DFT results

Crystal  Space group  Theory  Result
Mg2AlTaO6  No. 146  HSE06  computed energy gap 6.24 eV
Eu2NiRh  No. 38  r2SCAN  maximum magnetic moment on an individual atom 6.78 μ_B; spontaneous magnetization 1.70 T; Fermi-level spin polarization magnitude 67 %
TiVMn  P4/nmm  r2SCAN  V/N 14.2 Å³ per atom
HfTa2O6F2  No. 8  r2SCAN  density 8.11 g/cm^3; ΔE vs. competing phases 10 meV/atom; atomisation energy per atom 7.14 eV atom⁻¹
LiV4O8  P1  HSE06  V/N 9.4 Å³ per atom
Ta5NiSi2  No. 140  r2SCAN  E_form -0.50 eV atom⁻¹
rubidium tetrafluoroberyllate  No. 62  DD-r2SCANH with spin-orbit coupling  energy by which the lowest direct gap exceeds the band gap with the DD-r2SCANH functional 0.00 eV
lead pyrosulfate  No. 15  r2SCANh  computed min. direct gap 6.24 eV; computed energy gap including spin-orbit interaction 5.50 eV; density 3.46 g/cm^3